Calculated properties

1. CsCl-type IrSc, r2SCAN structure: DFT-HSE06 ρ₀λ product (constant mean free path approximation) 42.2 ×10⁻¹⁶ Ω m²
2. dissociation of adsorbed CH3CH(CH3)N into CH3C(CH3)N* and H* on Si-terminated CoSi2(111): optB88-vdW//rev-vdW-DF2 (remark: not checked against measurements) ΔrE for separately adsorbed species -0.49 eV
3. pristine molybdenum (110) substrate, surface Mo atom (bonded to 10 Mo, and to 2 Cl of the adsorbate; 0.1 Å above the adsorbate-free surface's top heavy atom) beside the adsorbed product of the step MoCl4* → MoCl3* + Cl* (earlier: MoCl5 dissociates at its bond to Cl), coverage 0.89 per nm²: r²SCAN+rVV10 (remark: the product may have lower forms) shortest Mo–Mo bond 2.69 Å, maximum bond distance r_max(Mo–Mo) 3.19 Å, minimum Mo–Cl bond distance to the adsorbed species 2.63 Å, longest Mo–Cl bond length to the adsorbate 2.77 Å
4. clean (110) surface of tungsten, reaction [C2H3O2]* + HfCp2Cl2 → Cl* + [C2H3O2]Hf(C5H5)2Cl* (HfCp2Cl2 = dichlorobis(cyclopentadienyl)hafnium) at a full inhibitor layer of acetic acid (bound by AcOH → C2H3O2* + ½ H2; 7.4 per nm²), 1.48 nm² cell, gas at 10 Pa: transition-state theory on rev-vdW-DF2//r²SCAN+rVV10 (remark: not checked against measurements; from a constrained structure, not a true saddle; the final products' energy is unknown; with estimated vibrations) log10 of net reaction events per site per second at 150 °C, disregarding competing reactions -63.1, log10 of net reaction events per site per second at 250 °C, disregarding competing reactions -51.4, log10 of net reaction events per site per second at 350 °C, disregarding competing reactions -43.5
5. a single Cu adatom at a close-packed step, with Ta in every second site of its edge, of Cu(100): transition-state theory on r²SCAN+rVV10 with PBEsol's prefactor (remark: this method missed its lab check on barriers; the slab's magnetism may be an artefact; the added element's arrangement is assumed; the prefactor is assumed, and may be tenfold off) step-edge exchange rate per path for adatom descent at 25 °C 1.4e+10 s⁻¹, step-edge exchange rate per path for adatom descent at 100 °C 4.2e+10 s⁻¹, step-edge exchange rate per path for adatom descent at 250 °C 1.5e+11 s⁻¹
6. gaseous SiMe(OEt)2⁻, singlet, anion of: diethoxo(methyl)silicon: ωB97X-D3(BJ) distance from central Si to ligand C 1.941 Å, distance from central Si to ligand O 1.755 Å, smallest angle between Si–C and Si–O bonds at the same Si atom 94 °, largest angle subtended at Si by C and O 100 °, angle between two Si–O bonds 101 °
7. amorphous In-Ga oxide (In:Ga = 2:1), O atom (bonded to 2 In and 1 Ga at 1.81 to 2.15 Å), defect-free, quenched sample 1: DFT-r2SCAN (remark: such values missed their lab check; a learned potential made the glass) ¹⁷O quadrupole coupling constant (C_Q) 6.17 MHz, asymmetry parameter of the nuclear quadrupole interaction 0.13
8. wurtzite Al0.67Sc0.33N with B on 16.7% of the cation sites, (0001) film at -3% biaxial strain, one quasi-random Al24Sc16B8N48 cell, uniform polarization reversal through the layered hexagonal structure: r²SCAN+rVV10 (remark: not checked against measurements) energy barrier for polarization reversal 291.3 meV per formula unit, energy difference between the reversed and initial states at fixed dopant positions 15.4 meV per formula unit
9. gaseous SiH2MeCl, name: chloro(methyl)silane: r²SCAN-D4//ωB97X-D3(BJ) (remark: not checked against measurements; the ion is at best metastable) anion vertical detachment energy 1.80 eV
10. IrCp(CO)2/NH3/H2 thermal ALD process for Ir on Ir(111), doses: 10 Pa for 2 s then 100 Pa for 10 s then 100 Pa for 10 s, with 5 s purges: a mean-field microkinetic model on RPBE//rev-vdW-DF2 (worse than guessing on published processes) (remark: this model missed its lab check; the precursor already loosens a ligand as it lands; the model has no sink for the precursor's carbon, so any that stays limits growth; self-limited growth, with solid C favoured) net Ir deposition per ALD cycle at 400 °C 1.5 atoms/nm²
11. SiO2 on relaxed Si0.5Ge0.5(001), O atom (bonded to 2 Si at 1.59 to 1.66 Å with an angle of 134°; 3.4 Å from the defect's centre; 1.5 Å into the amorphous SiO2 from the interface) at a Ge dangling bond (backed by two Si and one Ge) (charge -1; 0.3 Å into the Si0.5Ge0.5 from the interface) in a stack: PBEsol ΔSCF on HSE06 geometries (remark: atoms' shifts narrowly missed their lab check; one small model of the interface; the alloy is an ordered stand-in) O 1s BE shift vs. the same atom without the defect -0.69 eV, initial-state O 1s binding energy shift relative to the same atom in the defect-free structure -0.61 eV, final-state (screening) contribution to the O 1s binding energy shift relative to the same atom in the defect-free structure -0.08 eV
12. zinc-blende InP (F-43m), C on P's site, charge -1, no free-carrier scattering, 1e20 defects/cm³: r²SCAN + T-matrix and Boltzmann transport (remark: this method missed its lab check on dopants that give free carriers; the defect's scattering is probably a little low) lattice thermal conductivity (LTC) at T = 200 K 60.6 W/m-K, lattice thermal conductivity (LTC) at T = 400 K 30.4 W/m-K, lattice thermal conductivity (LTC) at T = 600 K 19.1 W/m-K
13. gas-phase ion-pair formation e⁻ + C5F12 → n-C4F9⁻ + CF3⁺ + e⁻, parent molecule: perfluoropentane: r²SCAN-D4//ωB97X-D3(BJ) (remark: not checked against measurements) thermochemical threshold Eth(0 K) 10.79 eV
14. o-ZrO2 (Pca2₁, polar) with 3.12% of O sites vacant and uncompensated, stress-free, Zr32O62 cell: r²SCAN+rVV10 average Born effective charge of Zr 5.29 e, average Born effective charge of O -2.73 e
15. gas-phase conversion of SiF4 to SiF3OCH3 via protonolysis by CH3OH with release of HF: PW6B95-D3(BJ)//ωB97X-D3(BJ) enthalpy change of the reaction at 298 K 26.5 kJ mol⁻¹
16. gaseous TiF2(NH3), name: amminedifluorotitanium: B2GP-PLYP-D3(BJ)//ωB97X-D3(BJ) (remark: the singlet is spin-contaminated, so the true gap is probably about twice this) relative electronic energy of the singlet (triplet = 0) 0.30 eV
17. Cl on O's site in amorphous In-Ga oxide (In:Ga = 1:1), at an O site originally bonded to Ga at 1.84 Å, Ga at 1.86 Å, In at 2.08 Å, Fermi level at the conduction band minimum, against ½Cl2 and ½O2: DFT-HSE06 (remark: a learned potential made the glass; not checked against measurements; one site in one model; the ion has left its site, so it's more like an interstitial near a neutral vacancy) ΔEf (charge -1) 4.07 eV
18. gallium zinc oxide (amorphous, 5 Ga per 1 Zn), O atom (bonded to 2 Ga and 1 Zn at 1.84 to 1.96 Å), defect-free, quenched sample 2: HSE06 on r²SCAN geometries (remark: such values missed their lab check; a learned potential made the glass) ¹⁷O quadrupole coupling constant (C_Q) 5.22 MHz
19. free-standing HfO2 slab (parent phase: monoclinic P21/c, orientation: (010), cation layers: 6), 2×1 cell, bare: r²SCAN+rVV10 (remark: not checked against measurements) average cation Bader charge in cation layer 1 from the surface (averaged over both surfaces) 2.61 e, average cation Bader charge in cation layer 2 from the surface (averaged over both surfaces) 2.64 e, average cation Bader charge in cation layer 3 from the surface (averaged over both surfaces) 2.65 e
20. single Ag atom on free-standing graphene with a divacancy, 4 rim atoms replaced by N and O in turn, where it lands, in a periodic sheet of 70 atoms: r²SCAN+rVV10 work function Φ from the vacuum level on the atom's side 3.54 eV
21. otherwise clean Ge(001)-2×1, strained by −3.0% in its plane, reaction Cl* + H* → HCl(g) (recombinative desorption) at neighbouring atoms of two dimers in one row (Ge-Cl and Ge-H), 2.41 nm² cell: transition-state theory on RPBE//r²SCAN+rVV10 (remark: r2SCAN+rVV10 missed its lab check on barriers; a state with two lone dangling bonds may have a lower, spin-polarized form; the products lie above the transition state) log10 of k in 1/s for the activated step at a temperature of 300 °C 3.6, log10 of k in 1/s for the activated step at a temperature of 400 °C 5.0, log10 of k in 1/s for the activated step at a temperature of 500 °C 6.0
22. NiCp2 adsorbed on hydroxylated monoclinic ZrO2(-111), with 4.5 bridging OH per nm², coverage 0.75 per nm², intact: r²SCAN+rVV10 deformation energy of the surface 0.08 eV, deformation energy of the adsorbate 0.02 eV, ΔE_int of the deformed adsorbate and slab -0.99 eV, nonlocal dispersion contribution to the adsorption energy -0.47 eV
23. unmodified Cu2O (111) surface, ordered monolayer of the thiol C7H8S (R-SH → RS* + H*, R = benzyl, H* on a surface anion), 3.23 molecules per nm², 1 per cell: optB88-vdW on rev-vdW-DF2 geometries (remark: not checked against measurements; a non-stoichiometric surface may be more stable; includes a rearrangement of the surface) grafting energy per molecule from the vapour onto the ungrafted surface (favourable when negative) -2.28 eV
24. AlHI2 adsorbed on Al/Co-terminated CoAl(110): r²SCAN+rVV10//rev-vdW-DF2 (remark: the same calculation in rev-vdW-DF2 missed its lab check; an adsorbate has partly split; some starts fell apart, so it may be short-lived; the slab's lower magnetic state isn't used) E_ads (negative if bound) -3.85 eV, ΔEf (vs. Al(s), HI(g), H2(g)) -5.30 eV